Simulation summary

Formula; System; Theory; Remark; Result
adsorbed SiF + adsorbed H → adsorbed HF + adsorbed Si over Mo(110); -; harmonic transition-state theory on RPBE//rev-vdW-DF2; -; "log10(k_f/s⁻¹) at 200 °C, per site at unit coverages -13.1; log10(k_f/s⁻¹) at 300 °C, per site at unit coverages -8.4; log10(k_f/s⁻¹) at 400 °C, per site at unit coverages -5.1; log10 k_b (s⁻¹ per site, unit coverages) at 300 °C 7.4"
the reaction N2H4* → 2 NH2* on Ru(0001) precovered with 2.5 acac per nm²; 1.59 nm² cell, acac: acetylacetonate; harmonic transition-state theory on rev-vdW-DF2; this method missed its lab check on clean surfaces' barriers; "decadic logarithm of the forward rate coefficient in s⁻¹ at 200 °C 7.0; decadic logarithm of the forward rate coefficient in s⁻¹ at 300 °C 8.1; decadic logarithm of the forward rate coefficient in s⁻¹ at 400 °C 9.0; log10 k_b (s⁻¹ per site, unit coverages) at 300 °C -2.4"
the reaction CH3CH2OH* + Cl* → CH3CH2O* + HCl* on Ir(111); -; harmonic transition-state theory on r2SCAN+rVV10//rev-vdW-DF2; the same calculation in rev-vdW-DF2 missed its lab check on barriers; "log10(k_f/s⁻¹) at 200 °C, per site at unit coverages -0.9; log10(k_f/s⁻¹) at 300 °C, per site at unit coverages 1.7; log10(k_f/s⁻¹) at 400 °C, per site at unit coverages 3.6; log10 k_b (s⁻¹ per site, unit coverages) at 300 °C 11.6"
the reaction Rh(CH2CHCH2)2* → Rh(CH2CHCH2)* + CH2CHCH2* on Rh(111); -; harmonic transition-state theory on rev-vdW-DF2; this method missed its lab check on barriers; "decadic logarithm of the forward rate coefficient in s⁻¹ at 200 °C 9.2; decadic logarithm of the forward rate coefficient in s⁻¹ at 300 °C 9.9; decadic logarithm of the forward rate coefficient in s⁻¹ at 400 °C 10.4; log10 k_b (s⁻¹ per site, unit coverages) at 300 °C 7.7"